Computed values

| formula | space group | system | functional | result |
|---|---|---|---|---|
| Ga2AlAs2Sb | Imm2 | (100) surface plane, 8.4 Å film | DFT (PBE) | mean distance to the closest neighbouring atom 2.514 Å; slab thickness d between the centres of the outermost atoms 6.910 Å; separation of the closest pair of atoms 2.453 Å |
| ordered In0.5Ga0.5S | R3m | free-standing 2D crystal, 3 layers | PBE+D3(BJ) | mean distance to the closest neighbouring atom 2.442 Å; thickness excluding van der Waals radii 20.74 Å; avg. interlayer spacing 7.900 Å |
| Ta2WCo9 | R-3m | (0001) surface plane, 18.4 Å film | DFT (PBEsol) | mean distance to the closest neighbouring atom 2.452 Å; slab thickness d between the centres of the outermost atoms 16.39 Å; separation of the closest pair of atoms 2.404 Å |
| AlB2N3 | Cm | (010) surface plane, 7.9 Å film | DFT (PBE) | mean distance to the closest neighbouring atom 1.532 Å; slab thickness d between the centres of the outermost atoms 6.816 Å; separation of the closest pair of atoms 1.439 Å |
| PbSn4Se5 | I4/mmm | (110) surface, 12.0 Å film | r2SCAN meta-GGA | mean distance to the closest neighbouring atom 2.772 Å; slab thickness d between the centres of the outermost atoms 9.154 Å; separation of the closest pair of atoms 2.740 Å |
| ordered Rb3P0.5As0.5 | P-6m2 | (11-20) surface plane, 15.3 Å film | DFT (PBE) | mean distance to the closest neighbouring atom 3.460 Å; slab thickness d between the centres of the outermost atoms 13.66 Å; separation of the closest pair of atoms 3.330 Å |
| ThCr2Si2-type BaRh2As2 | - | (101) surface plane, 7.7 Å film | r2SCAN meta-GGA | mean distance to the closest neighbouring atom 2.571 Å; slab thickness d between the centres of the outermost atoms 6.626 Å; separation of the closest pair of atoms 2.352 Å |
| NaSn2As2 | R-3m | (11-20) surface plane, 4.1 Å film | DFT (PBE) | mean distance to the closest neighbouring atom 2.665 Å; slab thickness d between the centres of the outermost atoms 2.329 Å; separation of the closest pair of atoms 2.590 Å |
| HfSn2S6 | C2/m | sheet, 2 layers | PBE+D3(BJ) | mean distance to the closest neighbouring atom 2.561 Å; thickness excluding van der Waals radii 8.808 Å; avg. interlayer spacing 5.849 Å |
| CrB-type NiB | - | (100) surface plane, 4.3 Å film | DFT (PBEsol) | mean distance to the closest neighbouring atom 1.912 Å; slab thickness d between the centres of the outermost atoms 2.859 Å; separation of the closest pair of atoms 1.732 Å |
| BiSbSeTe2 | R3m | free-standing 2D crystal, 1 layer | PBE+D3(BJ) | mean distance to the closest neighbouring atom 3.010 Å; thickness excluding van der Waals radii 7.181 Å; lattice constant a 4.218 Å |
| ordered InSbSe1.5Te1.5 | Cm | free-standing 2D crystal, 1 layer | PBE+D3(BJ) | mean distance to the closest neighbouring atom 2.820 Å; thickness excluding van der Waals radii 7.046 Å; lattice constant a 4.149 Å; unit-cell parameter b 7.141 Å |
| Nb3S4 | P63/m | (0001) surface plane, 8.4 Å film | r2SCAN meta-GGA | mean distance to the closest neighbouring atom 2.426 Å; slab thickness d between the centres of the outermost atoms 7.314 Å; separation of the closest pair of atoms 2.317 Å |
| TiPtSi2 | Pmn21 | (100) surface plane, 6.1 Å film | DFT (PBE) | mean distance to the closest neighbouring atom 2.505 Å; slab thickness d between the centres of the outermost atoms 4.313 Å; separation of the closest pair of atoms 2.435 Å |
| MoSeTe | P3m1 | free-standing 2D crystal, 4 layers | rev-vdW-DF2 | mean distance to the closest neighbouring atom 2.610 Å; thickness excluding van der Waals radii 23.63 Å; avg. interlayer spacing 6.686 Å |
| rock-salt LuS | - | (001) surface plane, 5.3 Å film | DFT (PBEsol) | mean distance to the closest neighbouring atom 2.653 Å; slab thickness d between the centres of the outermost atoms 3.127 Å; separation of the closest pair of atoms 2.653 Å |
| BaHfS3 | P3m1 | (11-20) surface plane, 8.9 Å film | DFT (PBEsol) | mean distance to the closest neighbouring atom 2.539 Å; slab thickness d between the centres of the outermost atoms 8.105 Å; separation of the closest pair of atoms 2.352 Å |
| SnSi3S4Se4 | - | sheet | DFT (PBE) | mean distance to the closest neighbouring atom 2.429 Å; thickness excluding van der Waals radii 2.853 Å; lattice constant a 7.020 Å; mean interatomic distance between silicon and its 6 nearest neighbouring atoms 2.435 Å; mean interatomic distance between tin and its 6 nearest neighbouring atoms 2.595 Å |
| PtCuSn2 | Pnnm | (010) surface, 14.3 Å film | DFT (PBE) | mean distance to the closest neighbouring atom 2.667 Å; slab thickness d between the centres of the outermost atoms 12.79 Å; separation of the closest pair of atoms 2.620 Å |
| bcc Fe | - | (001) surface plane, 4.2 Å film | DFT (PBE) | mean distance to the closest neighbouring atom 2.446 Å; slab thickness d between the centres of the outermost atoms 2.809 Å; separation of the closest pair of atoms 2.446 Å |
| GaNbO4 | C2/m | (001) surface plane, 12.6 Å film | DFT (PBEsol) | mean distance to the closest neighbouring atom 1.885 Å; slab thickness d between the centres of the outermost atoms 10.98 Å; separation of the closest pair of atoms 1.791 Å |
| K3GaP2 | C2/c | (110) surface plane, 7.3 Å film | DFT (PBE) | mean distance to the closest neighbouring atom 2.696 Å; slab thickness d between the centres of the outermost atoms 4.733 Å; separation of the closest pair of atoms 2.160 Å |
| BaCdSbF | P4/nmm | (100) surface plane, 9.1 Å film | r2SCAN meta-GGA | mean distance to the closest neighbouring atom 2.704 Å; slab thickness d between the centres of the outermost atoms 7.213 Å; separation of the closest pair of atoms 2.506 Å |
| CrFeSeTe | P3m1 | (11-20) surface plane, 5.8 Å film | DFT (PBEsol) | mean distance to the closest neighbouring atom 2.387 Å; slab thickness d between the centres of the outermost atoms 5.052 Å; separation of the closest pair of atoms 2.145 Å |